DFT results

(0001)-oriented hexagonal Ti3GaB8 surface [P6/mmm] by r²SCAN → γ_surf 2.71 J/m^2
hexagonal ordered Co5Ge1.5Si1.5 [P-62m] by r²SCAN → formation energy -0.12 eV per atom
trigonal BaFe2GeSe6 [P3_2] by r²SCAN → calculated density 4.99 g/cm^3, energy above the lowest-energy combination of other phases 33 meV/atom, cohesive energy Ec 3.83 eV per atom
(1 0 0)-oriented cubic Mn4B6O12Te surface [I-43m] by r²SCAN+U → γ_surf 1.33 J/m^2
orthorhombic TiCrB3 [Cmcm], NM calculation by r²SCAN → formation energy -0.78 eV per atom
(0001)-oriented trigonal Sb3Te2S surface [P-3m1] by r²SCAN+rVV10 → γ_surf 0.16 J/m^2
orthorhombic La2Co4Cu5Ag [Pmmm], double counting: fixed, bands: pbesol, kelvin: 600 by PBEsol+DMFT at 600 K with a fixed double counting → share of the density of states projected onto magnetic ions at the poorer gap edge in dynamical mean-field theory (0 if there is no gap or a wide band sets it) 0.00 %
monoclinic Ir2B [P2_1/m] by r²SCAN → calculated density 17.68 g/cm^3, cohesive energy Ec 7.02 eV per atom, D(EF) 0.443 per eV per atom
(1 1 4)-oriented tetragonal Fe5Ga2Al surface [I4/mmm] by r²SCAN → vacuum work function 4.63 eV
monoclinic VCr3Ni3 [P2_1/m] by r²SCAN → calculated density 7.69 g/cm^3, energy above the lowest-energy combination of other phases 91 meV/atom, cohesive energy Ec 4.19 eV per atom, D(EF) 0.48 per eV per atom
tetragonal V4CoGa3 [P-4m2] by r²SCAN → V/N 13.5 Å^3/atom
PtSe [P42/mmc] by r²SCAN → shear modulus G 25.3 GPa, modulus of elasticity 70.9 GPa